First-principles data

α-quartz GeO2 in P3221, (0001) surface, 7.6 Å film | PET-OMAD-S+D3(BJ) (machine-learned potential) | surface energy 1.10 J/m^2
(001)-oriented B20 RhGe surface in P213, 4.9 Å film | DFT (r2SCAN) (remark: doubtful: it includes the strain energy of another functional's geometry) | surface energy 1.12 J/m^2